Calculations on the (101) surface of Mn5Fe2Ni3 in P4/mmm (11.2 Å film) with DFT-r2SCAN yield an average DOS within approximately ±0.2 eV of the Fermi level of 0.448 states/eV per atom, an electron spin polarization in an energy window around EF of -38.59 % and a highest spin moment of any atom of 4.110 Bohr magnetons.

Calculations on tetragonal BiYLa (100) in P4/nmm, tetragonal (4.6 Å thick film) with r²SCAN+SOC yield an average DOS within approximately ±0.2 eV of the Fermi level of 1.391 states/eV per atom.

Calculations on the (100) surface of Pd7AlGe2 in I4/mmm (4.0 Å film) with r²SCAN+D3(BJ)-ATM yield an average DOS within approximately ±0.2 eV of the Fermi level of 0.477 states/eV per atom.

With DFT-PBEsol, we obtain for tetragonal Ga2Mg (110) in I4/mmm, tetragonal (6.4 Å thick film) (remark: doubtful) an average DOS within approximately ±0.2 eV of the Fermi level of 0.397 states/eV per atom.

With DFT (LDA), we obtain for tetragonal Sn2Rh2Sr (101) in I4/mmm, tetragonal (4.1 Å thick film) (remark: doubtful) an average DOS within approximately ±0.2 eV of the Fermi level of 0.872 states/eV per atom.

Calculations on the (10-11) surface of Y3Pd3Ag2 in P63/mcm (4.4 Å film) with DFT-HSE06 yield an average DOS within approximately ±0.2 eV of the Fermi level of 0.456 states/eV per atom.

Calculations on the (100) surface of Ti5Pd in Cmmm (8.7 Å film) with vdW-DF-cx yield an average DOS within approximately ±0.2 eV of the Fermi level of 1.582 states/eV per atom.

Calculations on rhombohedral RhCaSb2 in R3m, rhombohedral with DFT-r2SCAN yield an average DOS within approximately ±0.2 eV of the Fermi level of 0.383 states/eV per atom and a mean carrier speed at the Fermi energy of 5.249 10⁵ m/s.

Calculations on tetragonal IrTaCa (101) in P4/nmm, tetragonal (7.5 Å thick film) with optPBE-vdW yield an average DOS within approximately ±0.2 eV of the Fermi level of 0.938 states/eV per atom.

With DFT-HSE06, we obtain for tetragonal ZnRh2Mg2 (100) in P4/mbm, tetragonal (12.9 Å thick film) (remark: doubtful) an average DOS within approximately ±0.2 eV of the Fermi level of 0.192 states/eV per atom.

With DFT-HSE06, we obtain for orthorhombic AlIr2Mg2 in Immm, orthorhombic an average DOS within approximately ±0.2 eV of the Fermi level of 0.238 states/eV per atom.

With vdW-DF, we obtain for the (110) surface of La2YNi in P4mm (4.9 Å film) (remark: doubtful) an average DOS within approximately ±0.2 eV of the Fermi level of 1.087 states/eV per atom.

With DFT-HSE06, we obtain for tetragonal Cr4W3V (110) in P4/mmm, tetragonal (6.3 Å thick film) an average DOS within approximately ±0.2 eV of the Fermi level of 0.707 states/eV per atom.

With HSE03+SOC, we obtain for orthorhombic Au2Ca2Ba in Cmc21, orthorhombic (remark: doubtful) an average DOS within approximately ±0.2 eV of the Fermi level of 0.603 states/eV per atom.

With r²SCAN+rVV10, we obtain for Ti2Cr in I4/mmm an average DOS within approximately ±0.2 eV of the Fermi level of 1.576 states/eV per atom and a mean carrier speed at the Fermi energy of 2.574 10⁵ m/s.

Calculations on tetragonal Pd2Nb3 (101) in I4/mmm, tetragonal (5.5 Å thick film) with DFT-PBEsol yield an average DOS within approximately ±0.2 eV of the Fermi level of 1.142 states/eV per atom.